| formula | system | functional | remark | surface-modification-induced change in vacuum level relative to the electrostatic potential at the slab center [eV] |
|---|---|---|---|---|
| initially bare α-Al$_{2}$O$_{3}$(1$\bar{1}$02) slab carrying 4.1 adsorbed HBr per nm² | simulation cell with a 1.22 nm² cross-section parallel to the surface | HSE06//r²SCAN+rVV10 | - | 1.95 |
| Br/Si(111), coverage 11.7 Br nm⁻², adsorbed on the clean 2×2 adatom/rest-atom reconstruction | simulation cell with a 1.53 nm² cross-section parallel to the surface | rev-vdW-DF2//r²SCAN+rVV10 | a rebuilt layer, which a real surface needn't reach; r2SCAN+rVV10 missed its lab check on level shifts; this coverage is unstable against its neighbours, or a lower structure was missed | 0.73 |
| Ge(100)-(2×1), with one Cl on each dimer atom, after replacing 4.7 Cl per nm² by F | 1.28 nm² cell | HSE06//r²SCAN+rVV10 | r2SCAN+rVV10 missed its lab check on level shifts | 0.59 |
| initially clean (10$\bar{1}$0) surface of GaN after 4.1 N per nm² have each been replaced by 3 Br | simulation cell with a 0.99 nm² cross-section parallel to the surface | r²SCAN+rVV10 | a rebuilt layer, which a real surface needn't reach | 1.16 |
| initially bare α-MoO3(010), after adsorbing 3.1 HCl per nm² | 1.29 nm² cell | RPBE//r²SCAN+rVV10 | a rebuilt layer, which a real surface needn't reach; the slab may be too thin | -1.08 |
| initially bare β-Si3N4(10-10), after adsorbing 4.5 HBr per nm² | 1.32 nm² cell | rev-vdW-DF2//r²SCAN+rVV10 | a rebuilt layer, which a real surface needn't reach | -0.52 |
| α-cristobalite SiO$_{2}$(101) in reconstructed form, with surface NH$_{2}$, after F substitution of 3.7 NH$_{2}$ per nm² | simulation cell with a 1.63 nm² cross-section parallel to the surface | HSE06//r²SCAN+rVV10 | the surface is metastable, as it has a lower form | 1.93 |
| initially bare bixbyite Y2O3(111), after replacing 4.6 O per nm² by 2 Br each | 1.94 nm² cell | RPBE//r²SCAN+rVV10 | a rebuilt layer, which a real surface needn't reach | 1.47 |